crystal, symmetry, case, functional, remark, result
a shorted capacitor of polar (Pca21) HfO2 (001) between W(110) electrodes, -, "8 cation planes thick, bcc W strained to fit the film, abrupt single-domain model, polarization counted from cubic fluorite, with 1/2 O added and 1/2 H added for each outermost cation at its top interface, polarized toward the top interface", PBEsol on r²SCAN+rVV10 geometries, not checked against measurements; includes any change in the interface's reconstruction, "energy of OH addition to the stoichiometric interface with respect to O2 and H2 at 0 K, uncorrected -4.35 eV per OH added"
amorphous 2:1:2 indium-gallium-zinc oxide, -, "O atom (bonded to 2 In and 1 Ga; to 2 In, 1 Ga and 1 Zn without the defect; 2.80 Å from the defect) at an O vacancy holding one H (charge +1; as H on metal; the missing O was bonded to 1 Ga and 3 Zn; nearest metals Zn at 2.0 Å, Zn at 2.2 Å, Ga at 2.3 Å, Zn at 2.7 Å and Zn at 3.3 Å)", DFT (r2SCAN), such values missed their lab check; a learned potential made the glass, nuclear quadrupole coupling constant C_Q of ¹⁷O 2.38 MHz; EFG asymmetry parameter η 0.31
Nb2N, P-31m, "O migration by the interstitial mechanism, in the slowest direction, along [001]", RPBE + harmonic transition-state theory on rescaled r²SCAN geometries and vibrations, not checked against measurements, "log10 of the diffusion coefficient in m²/s at 100 °C -39.2; log10 of the diffusion coefficient in m²/s at 400 °C -24.4; log10 of the diffusion coefficient in m²/s at 800 °C -17.5; diffusion Ea (local Arrhenius slope, 400 °C) 2.46 eV; base-10 logarithm of the Arrhenius prefactor for diffusion in m²/s at 400 °C -5.9"
SiO2 film on (1-100)-oriented 4H-SiC, -, C atom (bonded to 3 Si at 1.79 to 1.80 Å; 1.7 Å from the defect's centre; 0.4 Å into the 4H-SiC from the interface) at interstitial H (charge -1; 1.2 Å into the amorphous SiO2 from the interface) in a stack, r²SCAN ΔSCF on HSE06 geometries, "atoms' shifts narrowly missed their lab check; one small model of the interface; its carriers may lie in a trap of the stack's own; the H stays a proton, with its electrons on the stack's own atoms", C 1s BE shift vs. the same atom without the defect -3.64 eV
surface-hydroxylated (0001) α-Al2O3 (areal density of bridging OH = 15.3 nm⁻²), -, "Si atom (in Cl4Si2; bonded to Cl and Si, and to 2 O of the surface) of the adsorbed product of the step O-H* + O-Si(SiCl3)Cl2* → (O)2Si(SiCl3)Cl* + HCl (earlier: Si2Cl6 binds at O-H and loses Cl as HCl; SiCl3 = trichlorosilyl), coverage 0.73 per nm²", HSE06 ΔSCF on r²SCAN+rVV10 geometries, "its lab check passed, but had no case like this; the product may have lower forms", "Si 2p3/2 core ionization energy (relative to the vacuum level of the surface with no adsorbate, calibrated using one experimental peak) 106.22 eV"
"bare Si(100), with buckled dimers (p(2×2))", -, "one impact of a neutral 50 eV Ar atom, incident along the normal, on a line that passes 1.79 Å from Si at the top and 0.84 Å from Si 1.4 Å below the top, slab at 0 K", PBEsol on r²SCAN geometries, "not checked against measurements; not converged with the k-mesh; one trajectory, not a mean", "total-energy difference, final state (relaxed slab, departed species at rest) minus initial state (undisturbed slab, free projectile) 9.43 eV"
"gallium zinc oxide (amorphous, 2 Ga per 1 Zn)", -, "Ga atom (with a share of the trapped electrons; neighbours O at 1.83, 1.83 and 2.00 Å; nearest metal Ga at 2.42 Å; 1.48 Å from the defect) at an O vacancy with one H 3.6 Å away (charge -1; as H on metal; the missing O was bonded to 2 Ga and 1 Zn; the metals nearest to the vacant site are Ga at 1.5 Å, Ga at 1.6 Å, Zn at 2.1 Å, Ga at 3.2 Å and Ga at 3.2 Å)", r²SCAN ΔSCF, "not checked against measurements; a learned potential made the glass; metals trap two of the electrons; includes a lasting rearrangement of the glass; without the cell's charged background, about 0.2 eV higher per unit of positive charge", Ga 2p XPS binding energy shift vs. the mean over Ga atoms in the defect-free film -0.82 eV
"F-decorated α-quartz SiO2(0001), 9.7 F per nm²", -, "etch step (*O)SiF3 + Cl(g) → *O• + SiClF3(g) (Cl• breaking the last Si-O back bond, from the Si side; once the site has reacted with 1 HF), 1.44 nm² cell", HSE06-D3(BJ)//r²SCAN+rVV10 with a ωB97M-V cluster correction, r2SCAN+rVV10 missed its lab check on barriers; semilocal DFT tends to lower or remove radicals' barriers; without the halogen atom's spin-orbit coupling, ETS − E_separated reactants 1.60 eV
InP (F-43m) at a substitutional Hf doping level of 6.1×10²⁰ cm⁻³ (In-site dopant fraction x = 3.12%), -, "periodic array of neutral dopants, at the undoped r2SCAN+rVV10 lattice, no spin-orbit coupling", TASK on r²SCAN geometries, not checked against measurements, EV(doped) − EV(undoped) with the host cores aligned -0.097 eV; spectral weight retained by the valence band edge 93 %; hafnium character of the valence band edge 1.8 %; valence band edge spin splitting (minority minus majority) 0.012 eV; ΔEC on doping (host-core aligned) 0.045 eV; spectral weight retained by the conduction band edge 96 %
Na substituting for Mo in amorphous MoN, -, mean over sites, RPBE on r²SCAN geometries, not checked against measurements; a learned potential made the glass, site-substitution energy against elemental bulk Na and Mo 1.19 eV
pristine Pd(111), -, "ordered monolayer of the carboxylic acid C11H5F17O2 (R-COOH → RCOO* + ½ H2, R = 1H,1H,2H,2H-perfluorodecyl)", BEEF-vdW on rev-vdW-DF2 geometries, "this kind of calculation missed its lab check; r2SCAN+rVV10's magnetism here may be an artefact; at one density or more, without spin, though the layer may be magnetic", "molecular areal density of lowest energy per molecule (candidates 2.54, 3.05 and 3.81) 3.05 molecules/nm²"
wurtzite-structure GaN containing 16.7 at.% magnesium and 16.7 at.% tin relative to total cations, -, "stress-free, one quasi-random Ga32Mg8Sn8N48 cell", r²SCAN+rVV10, not checked against measurements, unit-cell parameter a 3.259 angstrom; c-axis length 5.271 angstrom
dimerized Si0.5Ge0.5(100)-(2×1) with all dimer atoms singly capped by hydrogen, -, "etch step (*Ge)2(*GeH)SiF + HF(g) + H2O(g) → (*Ge)(*GeH)SiF2 + *GeH + H2O(g) (HF breaking the Si-Ge back bond, with H2O as the proton's relay), at the Si that starts bonded to F at 1.61, Ge at 2.38, Ge at 2.39 and Ge at 2.45 Å, whose 2.39 Å bond breaks, 1.22 nm² cell", RPBE//r²SCAN+rVV10, r2SCAN+rVV10 missed its lab check on barriers; a higher saddle may lie on the way; one random arrangement of the alloy; the saddle covers only a later part of the step, activation barrier relative to the adsorbed reactants 1.07 eV; energy of the transition state with respect to the infinitely separated reactants 1.00 eV
monoclinic HfO2, -, "substitutional Sn on the Hf site next to substitutional W on the Hf site (Sn_{Hf}–W_{Hf}), charge 0, spin 1, about C1 symmetry, nucleus: O with 1 W at 2.13 Å and 3 Hf at 2.14 to 2.26 Å, 2.13 Å from the atom with the most spin", r²SCAN on HSE06 geometries, in a test radical the isotropic part was over 25% off the all-electron value, a_iso(¹⁷O) -3.49 MHz; ¹⁷O dipolar hyperfine coupling T (A∥ = a_iso + 2T) -2.56 MHz
wurtzite AlN, P63mc, "substitutional C on the N site next to substitutional O on the N site (C_{N}–O_{N}), charge +1, spin 1/2, about C1 symmetry, nucleus: O with 4 Al at 1.93 to 1.96 Å, part of the defect, 3.13 Å from the atom with the most spin", PBEsol on HSE06 geometries, "the sign means little, as η is near 1", ¹⁷O quadrupolar coupling constant CQ -0.45 MHz
amorphous In-Ga oxide (In:Ga = 3:1), -, "O atom (of a hydroxyl; neighbours Ga at 2.04 Å (which has 5 O), In at 2.17 Å (5 O), In at 2.49 Å (5 O); H at 1.002 Å; 1.0 Å from the defect) at an O vacancy holding two H (charge +2; as one H on metal and a hydroxyl; the missing O was bonded to 3 In and 1 Ga; nearest metals Ga at 2.0 Å, In at 2.1 Å, In at 2.2 Å, In at 2.4 Å and In at 3.6 Å)", HSE06 on r²SCAN geometries, such values missed their lab check; a learned potential made the glass, nuclear quadrupole coupling constant C_Q of ¹⁷O -4.40 MHz; EFG asymmetry parameter η 0.79
gas-phase reaction CH2CCHCHCHCCH → CH2CCCHCHCCH + H, -, -, a collision-limit estimate on CCSD(T)//PBE0-D3(BJ) with Lindemann falloff, not checked against measurements, "upper bound on the rate constant as log10(k/s⁻¹), 300 °C, 100 Pa N2 -15.9"
Si3H8 adsorbed on Si-terminated TaSi2(10-12) precovered with 7.9 Br per nm², -, 1.53 nm² cell, RPBE//rev-vdW-DF2, the same calculation in rev-vdW-DF2 missed its lab check on clean surfaces; the surface itself rearranges; an adsorbed state may be short-lived; it may split as it lands; the layer has a lower arrangement that the search missed; may include a further rebuilding of the surface, ΔE_ads (negative for stable adsorption) 0.24 eV
"Al(CH2CHCH2)* → Al* + CH2CHCH2* (Ni2Al3(10-11), Al-terminated)", -, -, rev-vdW-DF2, this method puts whole depositions too far uphill, ΔEr (each adsorbed species calculated separately) -0.68 eV
Si2Zr, Cmcm, "migration of the C interstitial, in the fastest direction, along [001]", r²SCAN + harmonic transition-state theory, "not checked against measurements; the barrier within one plane is at rougher settings; the barrier for three-dimensional diffusion is at rougher settings; one hop wasn't confirmed by a DFT saddle, so a barrier may be higher; most of the impurity would be trapped at vacancies, so a measured diffusivity would be lower", "log10 of the diffusion coefficient in m²/s at 100 °C -21.5; log10 of the diffusion coefficient in m²/s at 400 °C -14.5; log10 of the diffusion coefficient in m²/s at 800 °C -11.3; diffusion Ea (local Arrhenius slope, 400 °C) 1.15 eV; base-10 logarithm of the Arrhenius prefactor for diffusion in m²/s at 400 °C -5.9"
Cu atom migration along the coincidence-matched Rh(111)/TiN(111) heterointerface with Ti-terminated TiN, -, "matched at 16:13 surface cells, rotated by 13.9°, TiN strained by -0.4% and -0.4%", RPBE, "the same calculation in r2SCAN missed its lab check; an idealized interface; metastable, as the host can rebuild around the defect", "segregation energy, E_seg, with respect to the most stable bulk site in Rh (negative for attraction) -0.18 eV"
decomposition of surface-bound NH2 to surface-bound NH and hydrogen adatom on Ir(100), -, -, harmonic transition-state theory on r²SCAN+rVV10//rev-vdW-DF2, the same calculation in rev-vdW-DF2 missed its lab check on barriers, "log10 of the forward rate constant in s⁻¹ at 200 °C 1.7; log10 of the forward rate constant in s⁻¹ at 300 °C 3.7; log10 of the forward rate constant in s⁻¹ at 400 °C 5.2; log10 of the reverse rate constant in s⁻¹ at 300 °C, per site at unit coverages 2.9"
gaseous Pt(CO)2(thf), -, name: dicarbonyl(tetrahydrofuran)platinum, binary-encounter-Bethe (BEB) theory on Hartree-Fock orbitals with an ωB97M-V threshold, not checked against measurements, total electron impact ionisation cross-section at 10 eV 0.274 Å²; total electron impact ionisation cross-section at 12 eV 1.07 Å²; total electron impact ionisation cross-section at 15 eV 2.85 Å²; total electron impact ionisation cross-section at 20 eV 6.81 Å²; total electron impact ionisation cross-section at 30 eV 13.8 Å²; total electron impact ionisation cross-section at 50 eV 20.2 Å²
the gas-phase dissociative electron attachment e⁻ + AsMe2(SiMe3) → AsMe(SiMe3) + CH3⁻, -, -, CCSD(T)//ωB97X-D3(BJ), not checked against measurements, 0 K thermochemical threshold energy 2.62 eV